Computed values

1. initially bare Si(100), with buckled dimers (p(2×2)), then modified (added Cl: 6.8 per nm²), recoil ejection of SiCl from the surface, kick along the outward normal to the group SiCl as a whole, which has 3 Si-Si bonds to the surface and whose Si lies 1.94 Å below the highest atom, 1.18 nm² cell at 0 K: r2SCAN+rVV10 on r2SCAN geometries (remark: the same calculation in r2SCAN missed its lab check on differences between elements' cohesive energies) E_removal (neutral SiCl to infinite separation, unrelaxed) 6.50 eV